compound, symmetry, system, method, remark, ⁶⁹Ga isotropic hyperfine coupling [MHz], "b(⁶⁹Ga) (axial hf term, A∥ = a + 2b) [MHz]"
wurtzite GaN, P63mc, "F on N's site next to Fe on Ga's site, charge +1, spin 2, about Cs symmetry, nucleus: Ga with 4 N at 1.91 to 1.96 Å, 3.22 Å from the atom with the most spin, mean of 2 alike", r²SCAN on HSE06 geometries, the isotropic part lacks core polarization; in a test radical the isotropic part was over 25% off the all-electron value, 17.3, 1.21